Calculated properties

The (110) surface of B2 ScRu [Pm-3m] (4.5 Å film) was studied in PET-MAD-S 1.6 (machine-learned potential), where its surface energy σ equals 2.02 J/m². Within DFT-r2SCAN, a (112̄0)-oriented surface of SnGe₄STe₄ [#160] (6.3 Å thick layer) is found to have an E_vac − E_CBM of 4.24 eV. The (10-10) surface of wurtzite ZnS [P63mc] (13.1 Å film) was studied in PBE+D3 (remark: doubtful: it includes the strain energy of another functional's geometry), where its surface energy σ equals 0.64 J/m². Ga₃As₂Sb [#156] was studied in DFT-PBE (remark: doubtful: it includes the strain energy of another functional's geometry), where its formation enthalpy equals -0.25 eV atom⁻¹. Within rev-vdW-DF2, WMoS3Te [Pm] (remark: without LO-TO splitting) is found to have a highest Γ-point phonon frequency of 419 1/cm. A neutral Sc vacancy in SrSc2ZrO6 [Pmc21] (40-atom cell) was studied in DFT-PBEsol, where its mean outward relaxation of the nearest neighbours around the defect equals 0.137 Å and its greatest distance moved by any host atom equals 0.322 Å. Within r2SCAN+rVV10, a (100)-oriented surface of Ni₂Cu₅ [#12] (12.4 Å thick layer) is found to have a density of states N(E) averaged over approximately EF ± 0.2 eV of 0.604 states/eV per atom. Within rSCAN, Sb substituting for Sn in CaSnF6 [R-3] (1 in 4) is found to have a total magnetization of the cell of 1 Bohr magnetons and a largest local magnetic moment (spin contribution) of 0.334 Bohr magnetons. A neutral vacancy on the Hf sublattice (VHf) in HfTiIr₂Si₄ [#6] (32-site supercell) was studied in r2SCAN+D3(BJ)-ATM, where its density of states N(E) averaged over approximately EF ± 0.4 eV equals 0.467 states/eV per atom. A neutral Ga antisite on the In site (GaIn) (site 1 of 3) in In₅GaP₆ [#115] (24-atom supercell, elemental reference states) was studied in DFT (LDA) (remark: doubtful: it includes the strain energy of another functional's geometry), where its ΔEf equals -0.21 eV. A (112̄0)-oriented surface of ordered Ta₀.₅Nb₀.₅N [#187] (8.8 Å thick layer) was studied in DFT (LDA), where its vacuum work function equals 4.49 eV. A neutral vacancy on the Ga sublattice (VGa) (site 1 of 2) in InGaAlN₃ [#156] (36-site supercell) was studied in DFT (LDA) (remark: doubtful: the moment doesn't fit the electron count, so bands are partly filled on this k-mesh), where its total magnetization of the cell equals 2.183 Bohr magnetons and its largest local magnetic moment (spin contribution) equals 0.746 Bohr magnetons. The (001) surface of MgO [Fm-3m] (8.4 Å film) was studied in HSE06@PBE, where its calculated band gap equals 5.16 eV. Experiment gives bulk MgO (rocksalt, Fm-3m) a band gap of 7.5 eV (approximate value). Within DFT-PBE, a (001)-oriented surface of Ti₂Ag [#139] (5.9 Å thick layer) is found to have a vacuum work function of 3.27 eV. Within AM05, W substituting for Nb in Nb2CIn MAX phase [P63/mmc] (1 in 16) is found to have a density of states N(E) averaged over approximately EF ± 0.4 eV of 0.453 states/eV per atom. A 2D sheet of boron nitride [#187] (3 layers thick) was studied in DFT-PBE, where its E_vac − E_VBM equals 5.77 eV.